Ca2TeBr2 [No. 164]; r2SCAN+rVV10; V/N 32 Å3/atom
Pu3CsF10 [No. 12]; r2SCAN+U; V/N 16 Å3/atom
RuK3H7 [No. 42]; DFT-r2SCAN; V/N 14 Å3/atom
ZnInAl [P21/m]; DFT-r2SCAN; V/N 20 Å3/atom